Computed values

1. amorphous In-Ga oxide (In:Ga = 1:2), O atom (bonded to 1 In and 2 Ga at 1.82 to 2.10 Å), defect-free, quenched sample 5: r²SCAN with semicore states (remark: such values missed their lab check; a learned potential made the glass) NQCC C_Q for ¹⁷O 6.14 MHz
2. amorphous In-Zn-O with In:Zn = 2:1, O atom (bonded to 3 In and 1 Zn at 2.14 to 2.17 Å), defect-free, melt-quenched sample 3: LAK on r²SCAN geometries (remark: such values missed their lab check; a learned potential made the glass) NQCC C_Q for ¹⁷O 2.65 MHz
3. amorphous In-Zn-O with In:Zn = 1:1, O atom (bonded to 1 In and 2 Zn; 3.00 Å from the defect) at interstitial H (charge -1; as H on metal; nearest metals Zn at 1.6 Å, In at 2.0 Å, Zn at 2.4 Å, Zn at 2.7 Å and Zn at 3.1 Å): HSE06 on r²SCAN geometries (remark: such values missed their lab check; a learned potential made the glass; usually not the lowest form at this charge; includes a lasting rearrangement of the glass; the sign means little, as η is near 1) NQCC C_Q for ¹⁷O 1.76 MHz
4. amorphous Ga-Zn-O with Ga:Zn = 5:1, O atom (bonded to 2 Ga and 1 Zn; 3.74 Å from the defect) at interstitial H (charge -1; as H on metal; nearest metals Zn at 1.7 Å, Ga at 1.7 Å, Ga at 2.6 Å, Ga at 2.6 Å and Ga at 3.3 Å): HSE06 on r²SCAN geometries (remark: such values missed their lab check; a learned potential made the glass; usually not the lowest form at this charge) NQCC C_Q for ¹⁷O 5.69 MHz
5. amorphous In-Zn-O with In:Zn = 5:1, O atom (bonded to 3 In; 3.40 Å from the defect) at an O vacancy holding two H (charge 0; as two H on metals; the missing O was bonded to 2 In and 1 Zn; nearest metals Zn at 2.0 Å, In at 2.2 Å, In at 2.5 Å, Zn at 2.7 Å and In at 3.5 Å): r2SCAN meta-GGA (remark: such values missed their lab check; a learned potential made the glass; includes a lasting rearrangement of the glass) NQCC C_Q for ¹⁷O -3.65 MHz, η (EFG) 0.83
6. amorphous In-Ga-Zn-O (In:Ga:Zn = 1:4:1), O atom (bonded to 2 In and 2 Ga at 1.90 to 2.44 Å), defect-free, melt-quenched sample 7: r²SCAN with semicore states (remark: such values missed their lab check; a learned potential made the glass) NQCC C_Q for ¹⁷O 3.64 MHz
7. amorphous In-Ga-Zn-O (In:Ga:Zn = 2:3:1), O atom (bonded to 2 In and 2 Zn; 2.46 Å from the defect) at interstitial H (charge -1; as H on metal; nearest metals Zn at 1.7 Å, Ga at 2.0 Å, In at 2.2 Å, In at 2.3 Å and Zn at 2.9 Å): r2SCAN meta-GGA (remark: such values missed their lab check; a learned potential made the glass; usually not the lowest form at this charge) NQCC C_Q for ¹⁷O 1.67 MHz, η (EFG) 0.22
8. amorphous In-Ga-Zn oxide (In:Ga:Zn = 1:1:4), O atom (bonded to 1 In and 3 Zn; 2.43 Å from the defect) at an O vacancy (charge +2; the missing O was bonded to 1 Ga and 2 Zn; nearest metals Zn at 2.1 Å, Zn at 2.3 Å, Ga at 2.9 Å, Zn at 3.1 Å and Zn at 3.2 Å): r2SCAN meta-GGA (remark: such values missed their lab check; a learned potential made the glass) NQCC C_Q for ¹⁷O 2.61 MHz, η (EFG) 0.68
9. amorphous In-Ga-Zn-O (In:Ga:Zn = 2:1:3), O atom (bonded to 1 Ga and 3 Zn; 3.59 Å from the defect) at an O vacancy holding two H (charge +2; as one H on metal and a hydroxyl; the missing O was bonded to 3 In and 1 Zn; nearest metals In at 2.1 Å, In at 2.1 Å, Zn at 2.5 Å, In at 2.6 Å and Zn at 3.2 Å): LAK on r²SCAN geometries (remark: such values missed their lab check; a learned potential made the glass) NQCC C_Q for ¹⁷O -3.04 MHz
10. amorphous In-Zn-O with In:Zn = 1:2, O atom (bonded to 2 In and 2 Zn; 3.65 Å from the defect) at an O vacancy holding one H (charge +1; as H on metal; the missing O was bonded to 4 Zn; nearest metals Zn at 1.9 Å, Zn at 1.9 Å, Zn at 2.4 Å, Zn at 3.1 Å and Zn at 3.2 Å): LAK on r²SCAN geometries (remark: such values missed their lab check; a learned potential made the glass; the sign means little, as η is near 1) NQCC C_Q for ¹⁷O 2.00 MHz
11. amorphous In-Ga-O with In:Ga = 3:1, O atom (bonded to 4 In; to 3 In and 1 Ga without the defect; 2.51 Å from the defect) at interstitial H (charge -1; as a hydroxyl; nearest metals In at 2.5 Å, In at 2.5 Å, In at 2.6 Å, In at 2.8 Å and In at 3.2 Å): r2SCAN meta-GGA (remark: such values missed their lab check; a learned potential made the glass; metals trap two of the electrons, and in HSE06 such forms are almost never as stable as charge +1; includes a lasting rearrangement of the glass) NQCC C_Q for ¹⁷O 1.78 MHz, η (EFG) 0.47
12. amorphous InGaZnO₄ cooled from the melt at 3 K/ps, O atom (bonded to 3 In; 2.22 Å from the defect) at interstitial H (charge -1; as a hydroxyl; nearest metals Zn at 2.5 Å, In at 2.6 Å, In at 2.7 Å, In at 2.7 Å and In at 2.7 Å): r2SCAN meta-GGA (remark: such values missed their lab check; a learned potential made the glass; metals trap two of the electrons, and in HSE06 such forms are almost never as stable as charge +1; includes a lasting rearrangement of the glass) NQCC C_Q for ¹⁷O 5.04 MHz, η (EFG) 0.54
13. amorphous In-Ga-O with In:Ga = 2:1, O atom (bonded to 3 In and 1 Ga; 2.70 Å from the defect) at interstitial H (charge +1; as a hydroxyl; nearest metals In at 2.5 Å, In at 2.5 Å, In at 2.6 Å, In at 2.9 Å and Ga at 3.0 Å): r2SCAN meta-GGA (remark: such values missed their lab check; a learned potential made the glass; the sign means little, as η is near 1) NQCC C_Q for ¹⁷O -2.30 MHz, η (EFG) 1
14. amorphous In-Ga-Zn-O (In:Ga:Zn = 1:2:1), O atom (bonded to 1 In, 1 Ga and 1 Zn; 3.14 Å from the defect) at interstitial H (charge -1; as H on metal; nearest metals Ga at 1.6 Å, Zn at 2.2 Å, Zn at 2.6 Å, Ga at 3.1 Å and Ga at 3.2 Å): r2SCAN meta-GGA (remark: such values missed their lab check; a learned potential made the glass; usually not the lowest form at this charge; includes a lasting rearrangement of the glass) NQCC C_Q for ¹⁷O 5.43 MHz, η (EFG) 0.47
15. glassy In₂O₃, O atom (bonded to 3 In; 3.46 Å from the defect) at two interstitial H from a split H2 (charge 0; as one H on metal and a hydroxyl; the metals nearest to either H are In at 1.7 Å, In at 2.7 Å, In at 2.8 Å, In at 2.9 Å and In at 3.2 Å): HSE06 on r²SCAN geometries (remark: such values missed their lab check; a learned potential made the glass; includes a lasting rearrangement of the glass) NQCC C_Q for ¹⁷O 6.66 MHz
16. amorphous Ga-Zn-O with Ga:Zn = 1:1, O atom (bonded to 2 Ga and 1 Zn at 1.83 to 1.99 Å), defect-free, melt-quenched sample 4: r²SCAN with semicore states (remark: such values missed their lab check; a learned potential made the glass; the sign means little, as η is near 1) NQCC C_Q for ¹⁷O -4.80 MHz
17. amorphous Ga-Zn-O with Ga:Zn = 1:5, O atom (bonded to 1 Ga and 2 Zn; 3.21 Å from the defect) at interstitial H (charge -1; as a hydroxyl; nearest metals Ga at 2.2 Å, Ga at 2.5 Å, Zn at 2.6 Å, Zn at 2.6 Å and Zn at 2.9 Å): r2SCAN meta-GGA (remark: such values missed their lab check; a learned potential made the glass; it may ionize in a larger cell; metals trap two of the electrons, and in HSE06 such forms are almost never as stable as charge +1) NQCC C_Q for ¹⁷O 3.52 MHz, η (EFG) 0.74
18. amorphous In-Ga-Zn-O (In:Ga:Zn = 3:1:1), O atom (bonded to 1 In and 3 Zn; 3.74 Å from the defect) at interstitial H (charge -1; as a hydroxyl; nearest metals In at 2.3 Å, Zn at 2.3 Å, Zn at 2.6 Å, In at 2.7 Å and In at 2.8 Å): HSE06 on r²SCAN geometries (remark: such values missed their lab check; a learned potential made the glass; it may ionize in a larger cell; metals trap two of the electrons, and in HSE06 such forms are almost never as stable as charge +1) NQCC C_Q for ¹⁷O 1.66 MHz
19. amorphous In-Ga-Zn-O (In:Ga:Zn = 2:1:2), O atom (bonded to 1 In and 2 Zn; 3.45 Å from the defect) at interstitial H (charge +1; as a hydroxyl; nearest metals Zn at 2.5 Å, In at 2.6 Å, In at 2.7 Å, Zn at 2.9 Å and In at 3.1 Å): LAK on r²SCAN geometries (remark: such values missed their lab check; a learned potential made the glass) NQCC C_Q for ¹⁷O 4.39 MHz
20. amorphous In-Ga-O with In:Ga = 1:5, O atom (of a hydroxyl; neighbours Ga at 2.02 Å (which has 5 O), Ga at 2.03 Å (5 O); H at 0.973 Å; 0.97 Å from the defect) at interstitial H (charge -1; as a hydroxyl; nearest metals Ga at 2.3 Å, Ga at 2.5 Å, Ga at 2.6 Å, Ga at 2.7 Å and Ga at 2.9 Å): r2SCAN meta-GGA (remark: such values missed their lab check; a learned potential made the glass; metals trap two of the electrons, and in HSE06 such forms are almost never as stable as charge +1; includes a lasting rearrangement of the glass) NQCC C_Q for ¹⁷O -5.66 MHz, η (EFG) 0.27
21. amorphous In-Ga-Zn-O (In:Ga:Zn = 3:2:1), O atom (bonded to 3 In and 1 Ga at 1.85 to 2.52 Å), defect-free, melt-quenched sample 5: r²SCAN with semicore states (remark: such values missed their lab check; a learned potential made the glass) NQCC C_Q for ¹⁷O 3.05 MHz
22. amorphous In-Zn-O with In:Zn = 1:3, O atom (neighbours Zn at 1.95 Å (which has 4 O), Zn at 1.97 Å (4 O), Zn at 2.14 Å (4 O), In at 2.19 Å (5 O); 2.58 Å from the defect) at interstitial H (charge -1; as H on metal; nearest metals Zn at 1.7 Å, Zn at 1.8 Å, Zn at 2.4 Å, Zn at 3.0 Å and Zn at 3.3 Å): LAK on r²SCAN geometries (remark: such values missed their lab check; a learned potential made the glass; it may ionize in a larger cell; usually not the lowest form at this charge) NQCC C_Q for ¹⁷O 2.43 MHz, η (EFG) 0.35
23. amorphous In-Ga-Zn-O (In:Ga:Zn = 1:3:6), O atom (bonded to 1 In, 1 Ga and 1 Zn; 3.54 Å from the defect) at interstitial H (charge +1; as a hydroxyl; nearest metals Zn at 2.3 Å, Zn at 2.4 Å, Zn at 2.8 Å, Zn at 2.9 Å and In at 2.9 Å): LAK on r²SCAN geometries (remark: such values missed their lab check; a learned potential made the glass) NQCC C_Q for ¹⁷O 5.20 MHz
24. amorphous In-Zn oxide (In:Zn = 1:5), O atom (bonded to 1 In and 3 Zn; 3.09 Å from the defect) at interstitial H (charge -1; as a hydroxyl; nearest metals Zn at 2.5 Å, Zn at 2.5 Å, Zn at 2.5 Å, Zn at 2.6 Å and Zn at 3.1 Å): r2SCAN meta-GGA (remark: such values missed their lab check; a learned potential made the glass; it may ionize in a larger cell; metals trap two of the electrons, and in HSE06 such forms are almost never as stable as charge +1) NQCC C_Q for ¹⁷O 5.17 MHz, η (EFG) 0.24